Computed values

LDA+U run on YCuF6 (R-3m) finished: magnetization M = 0.25 μB/atom
PBEsol+SOC run on Ni₇Sn (P6̄m2, no. 187) finished: magnetization M = 0.28 μB/atom
GGA-PBEsol run on Sc₄TiCd₅ (P4/mmm, no. 123) finished: magnetization M = 0.07 μB/atom
HSE12s run on Cr₂PdTe₆ (P3̄1m, no. 162) finished: magnetization M = 0.57 μB/atom
r2SCAN meta-GGA run on CsCl-type CoSi, ferromagnetic order finished: magnetization M = 0.47 μB/atom
HSE06 hybrid DFT run on LaMnNP (P4/nmm, no. 129), ε_biax = +1.5% in the (001) plane finished: magnetization M = 0.47 μB/atom
GGA-PBEsol run on Ti₄CrCu₃ (P4/mmm, no. 123) finished: magnetization M = 0.20 μB/atom
r²SCAN+D3(BJ) run on VPt₃Se₆Te₂ (P3m1, no. 156) finished: magnetization M = 0.13 μB/atom
rVV10 run on Fe₂CrCSn (P4/mmm, no. 123), under biaxial strain of +2% in the (001) plane, other dimensions fixed finished: magnetization M = 0.81 μB/atom
GGA-PBEsol run on CoPdNi₃ (Imm2, no. 44) finished: magnetization M = 0.80 μB/atom
r2SCAN meta-GGA run on Mn₂Co₃Al (P3̄m1, no. 164) finished: magnetization M = 1.34 μB/atom
HSE06 hybrid DFT run on beta-MnO₂ (P4₂/mnm, no. 136), under biaxial strain of +1.5% in the (001) plane, other dimensions fixed finished: magnetization M = 0.00 μB/atom